Calculated properties

[HSE06-D3(BJ)//r2SCAN+rVV10 with a ωB97M-V cluster correction] Si(110) surface with each topmost Si atom bonded to one H atom, etch step Cl2(g) → Cl (on the site's neighbour Si) + Cl (on the site's own Si), with the surface's Si-Si parted (the first reaction of Cl2 near the Si-Si back bond of (*Si)(*SiH)2SiH), 1.25 nm² supercell (remark: r2SCAN+rVV10 missed its lab check on barriers; another bond may react more easily): E(TS) − E(adsorbed reactants) = 1.18 eV, barrier height relative to the separated reactants = 1.03 eV, backward activation energy Ea,b = 3.75 eV, effective activation energy Ea,eff (greatest rise from any state to any later state) = 1.18 eV